When Hf2SnPbO6 (#123) is calculated with DFT-PBE (remark: doubtful), the CBM effective mass is 0.26 m_0.

When Al2In4As5Sb (#8) is calculated with SCAN, the hole eff. mass (directional harmonic avg.) is 0.084 m_0.